Simulation summary

quadruple perovskite Mn4Cu3EuO12; r2SCAN+U; Eu 5d partial density of states at the Fermi level per eV per Eu atom: 0.003; Eu 4f partial density of states at the Fermi level per eV per Eu atom: 3.98; Cu 3d partial density of states at the Fermi level per eV per Cu atom: 0.033; Mn 3d partial density of states at the Fermi level per eV per Mn atom: 0.33; O 2p partial density of states at the Fermi level per eV per O atom: 0.094
PtMoTi2 (space group P4/mmm); DFT (r2SCAN); Ti 3d partial density of states at the Fermi level per eV per Ti atom: 0.44; Mo 4d partial density of states at the Fermi level per eV per Mo atom: 0.60; Pt 5d partial density of states at the Fermi level per eV per Pt atom: 0.18
GaAu3Pd12 (space group P4/mmm); DFT (r2SCAN); Pd 4d partial density of states at the Fermi level per eV per Pd atom: 1.18; Au 5d partial density of states at the Fermi level per eV per Au atom: 0.16; Ga 4s partial density of states at the Fermi level per eV per Ga atom: 0.12; Ga 4p partial density of states at the Fermi level per eV per Ga atom: 0.18
Nb5CrRu4 (space group P4/mmm); DFT (r2SCAN); Nb 4d partial density of states at the Fermi level per eV per Nb atom: 0.52; Cr 3d partial density of states at the Fermi level per eV per Cr atom: 0.32; Ru 4d partial density of states at the Fermi level per eV per Ru atom: 0.45
AlGa2Mg8 (space group Immm); DFT (r2SCAN); Ga 4s partial density of states at the Fermi level per eV per Ga atom: 0.062; Ga 4p partial density of states at the Fermi level per eV per Ga atom: 0.49; Al 3p partial density of states at the Fermi level per eV per Al atom: 0.51
IrZrLa2P2O2 (space group P-4m2); DFT (r2SCAN); La 5d partial density of states at the Fermi level per eV per La atom: 0.026; La 4f partial density of states at the Fermi level per eV per La atom: 0.013; Zr 4d partial density of states at the Fermi level per eV per Zr atom: 0.26; Ir 5d partial density of states at the Fermi level per eV per Ir atom: 0.67; P 3p partial density of states at the Fermi level per eV per P atom: 0.16; O 2p partial density of states at the Fermi level per eV per O atom: 0.011
Al11Mg18 (space group Cm); DFT (r2SCAN); Al 3p partial density of states at the Fermi level per eV per Al atom: 0.29
Sc6MgS8 (space group Fm-3m); DFT (r2SCAN); Sc 3d partial density of states at the Fermi level per eV per Sc atom: 0.64; S 3p partial density of states at the Fermi level per eV per S atom: 0.049
antiperovskite PbSc3B; DFT (r2SCAN); Sc 3d partial density of states at the Fermi level per eV per Sc atom: 0.29; Pb 6s partial density of states at the Fermi level per eV per Pb atom: 0.001; Pb 6p partial density of states at the Fermi level per eV per Pb atom: 0.019; B 2p partial density of states at the Fermi level per eV per B atom: 0.17
Al2Rb2Sb3 (space group C2/m); r2SCAN+rVV10; Al 3p partial density of states at the Fermi level per eV per Al atom: 0.15; Sb 5s partial density of states at the Fermi level per eV per Sb atom: 0.031; Sb 5p partial density of states at the Fermi level per eV per Sb atom: 0.21
Ir9Ti2Sc (space group P4/mmm); DFT (r2SCAN); Sc 3d partial density of states at the Fermi level per eV per Sc atom: 0.47; Ti 3d partial density of states at the Fermi level per eV per Ti atom: 0.67; Ir 5d partial density of states at the Fermi level per eV per Ir atom: 0.79
Ba6SbI5 (space group C2/m); r2SCAN+rVV10; Ba 5d partial density of states at the Fermi level per eV per Ba atom: 0.90; Sb 5s partial density of states at the Fermi level per eV per Sb atom: 0.006; Sb 5p partial density of states at the Fermi level per eV per Sb atom: 0.083; I 5p partial density of states at the Fermi level per eV per I atom: 0.043
Cu2Ca6N (space group P2_1/c); DFT (r2SCAN); Ca 3d partial density of states at the Fermi level per eV per Ca atom: 0.38; Cu 3d partial density of states at the Fermi level per eV per Cu atom: 0.030; N 2p partial density of states at the Fermi level per eV per N atom: 0.095
Ni14CrV (space group P4/mmm); DFT (r2SCAN); V 3d partial density of states at the Fermi level per eV per V atom: 0.81; Cr 3d partial density of states at the Fermi level per eV per Cr atom: 1.53; Ni 3d partial density of states at the Fermi level per eV per Ni atom: 1.20
In6Ir4Ba (space group I-42m); DFT (r2SCAN); Ba 5d partial density of states at the Fermi level per eV per Ba atom: 0.38; Ir 5d partial density of states at the Fermi level per eV per Ir atom: 0.70; In 5s partial density of states at the Fermi level per eV per In atom: 0.066; In 5p partial density of states at the Fermi level per eV per In atom: 0.50
InRu2Sc2 (space group Immm); DFT (r2SCAN); Sc 3d partial density of states at the Fermi level per eV per Sc atom: 0.34; Ru 4d partial density of states at the Fermi level per eV per Ru atom: 0.51; In 5s partial density of states at the Fermi level per eV per In atom: 0.041; In 5p partial density of states at the Fermi level per eV per In atom: 0.33
RhSc6Te2 (space group P-62m); DFT (r2SCAN); Sc 3d partial density of states at the Fermi level per eV per Sc atom: 1.10; Rh 4d partial density of states at the Fermi level per eV per Rh atom: 0.40; Te 5s partial density of states at the Fermi level per eV per Te atom: 0.007; Te 5p partial density of states at the Fermi level per eV per Te atom: 0.060
Ba6Ag5 (space group Immm); DFT (r2SCAN); Ba 5d partial density of states at the Fermi level per eV per Ba atom: 1.17; Ag 4d partial density of states at the Fermi level per eV per Ag atom: 0.034
AlAg2Sr (space group R-3m); DFT (r2SCAN); Sr 4d partial density of states at the Fermi level per eV per Sr atom: 0.49; Ag 4d partial density of states at the Fermi level per eV per Ag atom: 0.070; Al 3p partial density of states at the Fermi level per eV per Al atom: 0.92
Al16Co7Ti6 (space group Fm-3m); DFT (r2SCAN); Ti 3d partial density of states at the Fermi level per eV per Ti atom: 1.25; Co 3d partial density of states at the Fermi level per eV per Co atom: 0.86; Al 3p partial density of states at the Fermi level per eV per Al atom: 0.20
Sc4CPSe2 (space group P2/m); DFT (r2SCAN); Sc 3d partial density of states at the Fermi level per eV per Sc atom: 0.45; C 2p partial density of states at the Fermi level per eV per C atom: 0.052; P 3p partial density of states at the Fermi level per eV per P atom: 0.049; Se 4p partial density of states at the Fermi level per eV per Se atom: 0.055
AuAg3Pd2 (space group P-3m1); DFT (r2SCAN); Pd 4d partial density of states at the Fermi level per eV per Pd atom: 0.63; Ag 4d partial density of states at the Fermi level per eV per Ag atom: 0.042; Au 5d partial density of states at the Fermi level per eV per Au atom: 0.073
Ir2TaHfCa (space group I-4m2); DFT (r2SCAN); Ca 3d partial density of states at the Fermi level per eV per Ca atom: 0.31; Hf 5d partial density of states at the Fermi level per eV per Hf atom: 0.63; Ta 5d partial density of states at the Fermi level per eV per Ta atom: 0.91; Ir 5d partial density of states at the Fermi level per eV per Ir atom: 0.20
Ta3TiSc4N8 (space group R-3m); DFT (r2SCAN); Sc 3d partial density of states at the Fermi level per eV per Sc atom: 0.26; Ti 3d partial density of states at the Fermi level per eV per Ti atom: 1.18; Ta 5d partial density of states at the Fermi level per eV per Ta atom: 0.74; N 2p partial density of states at the Fermi level per eV per N atom: 0.11